Simulation summary

Within PET-OMat-S (machine-learned potential), TiTaCo2Si2 (Amm2) (-2.4% biaxial strain in the (010) plane) is found to have a volume of 13 Å3/atom.
Nb1 Pd1 (Pmma, no. 51) was studied in SevenNet-0 (machine-learned potential), where its ΔE$_f$ equals -0.3 eV atom⁻¹.
ordered MgS$_{0.2}$Te$_{0.8}$ (I$\bar{4}$m2, no. 119) was studied in MACE-MPA-0 (machine-learned potential), where its K$_0$ equals 41 GPa.
MgHfAg4 (Cmmm) (at 3 GPa) was studied in SevenNet-l3i5 (machine-learned potential), where its volume equals 18 Å3/atom.
Within HSE06 hybrid DFT, ordered Cd$_{0.5}$Mg$_{0.5}$S$_{0.5}$Te$_{0.5}$ (Pmm2, no. 25) is found to have a calculated min. direct gap of 1.926 eV.
Ru2 Ta2 W3 (R$\bar{3}$m, no. 166) was studied in r2SCAN meta-GGA, where its resistivity ρ at 300 K equals 56 μΩ-cm.
Within r2SCAN meta-GGA, Ni2 Si2 Zr1 (I4/mmm, no. 139) (+2.4% biaxial strain in the (001) plane, other dimensions held) is found to have a lowest zone-centre optic mode frequency (negative when imaginary) of 147.0 cm-1.
Cu6 Pt1 Zn1 (P4/mmm, no. 123) was studied in HSE06 hybrid DFT (remark: doubtful: it includes the strain energy of another functional's geometry), where its ΔE$_f$ equals -0.1 eV atom⁻¹.
Bi1 Sb1 Se5 Sn2 (R3m, no. 160) was studied in LAK, where its N(E) within ~0.2 eV of E$_F$ equals 0.074 states/eV per atom.
ordered Mg$_{0.5}$Cd$_{0.5}$S (P$\bar{4}$m2, no. 115) was studied in r2SCAN meta-GGA, where its calculated min. direct gap equals 2.477 eV.
Within r2SCAN meta-GGA, Al4Sb3As (R-3m) (at 4.5 GPa) is found to have a relative change in volume ΔV/V$_0$ of -5.483 %.
Within Stillinger-Weber (force field), ordered Cd$_{0.25}$Zn$_{0.75}$S (R3m, no. 160) (at 3 GPa) is found to have a volume of 20 Å3/atom.